Simulation summary

Calculations on a neutral native Rh interstitial in trigonal lanthanum rhodium phosphide LaRh2P2 (space group P3221) (simulation box of 30 atoms) with r²SCAN yield a maximum host-atom displacement of 0.411 Å.
Calculations on a neutral O interstitial in tetragonal intermetallic SrZr2Pt2 (space group I4/mmm) (simulation box of 25 atoms) with r²SCAN yield a maximum host-atom displacement of 0.349 Å.
Calculations on a neutral Ar interstitial in monoclinic BaN3Cl (space group P21/m) (simulation box of 30 atoms) with HSE yield a maximum host-atom displacement of 0.883 Å.
With GGA-PBEsol, we obtain for a neutral O interstitial in tetragonal hafnium titanium indium nitride Hf2TiInN (space group P4/mmm) (simulation box of 30 atoms) a maximum host-atom displacement of 0.264 Å.
With r²SCAN, we obtain for a neutral H interstitial in Yb4As3 (space group I-43d) (28-atom cell) a maximum host-atom displacement of 0.036 Å.
With r²SCAN, we obtain for a neutral native Sb interstitial in monoclinic iron nickel antimonide FeNiSb6 (space group C2/m) (simulation box of 32 atoms) a maximum host-atom displacement of 0.237 Å.
Calculations on neutral antisite W on the Zr sublattice in trigonal zirconium tantalum tungsten carbide Zr2Ta3WC6 (space group P-3m1) (simulation box of 36 atoms) with r²SCAN (remark: doubtful: the cells may differ in a second way, such as a distortion that only some of them made, so their differences needn't come from the stated change) yield a maximum host-atom displacement of 0.202 Å.
With r²SCAN, we obtain for a neutral H interstitial in monoclinic AgGeAsO5 (space group C2/c) (simulation box of 32 atoms) a maximum host-atom displacement of 0.141 Å.
With r²SCAN, we obtain for a neutral Ne interstitial in monoclinic intermetallic Au8In3 (space group C2/m) (simulation box of 33 atoms) a maximum host-atom displacement of 0.699 Å.
Calculations on a neutral Sr interstitial in Sr2Ga2Ge (space group C2/m) (30-atom cell) with r²SCAN yield a maximum host-atom displacement of 0.679 Å.
Calculations on a neutral Ar interstitial in triclinic AuAsTe (space group P-1) (simulation box of 30 atoms) with GGA-PBEsol yield a maximum host-atom displacement of 1.636 Å.
Calculations on neutral antisite Zn on the Al sublattice in orthorhombic intermetallic Y2ZnAl (space group Amm2) (simulation box of 24 atoms) with r²SCAN yield a maximum host-atom displacement of 0.110 Å.
With r²SCAN, we obtain for a neutral N interstitial in HfTi7N8 (space group Cmmm) (32-atom cell) a maximum host-atom displacement of 0.655 Å.
Calculations on a neutral native Si interstitial in tetragonal tin silicide SnSi13 (space group I-4m2) (simulation box of 28 atoms) with r²SCAN yield a maximum host-atom displacement of 1.664 Å.
Calculations on a neutral native Sb interstitial in rhombohedral Sb4Se3 (space group R-3m) (simulation box of 28 atoms) with r²SCAN+D3(BJ) yield a maximum host-atom displacement of 1.046 Å.
With HSE, we obtain for a neutral native Nb interstitial in monoclinic lutetium aluminum niobium oxide Lu2AlNbO7 (space group Cm) (simulation box of 33 atoms) a maximum host-atom displacement of 0.459 Å.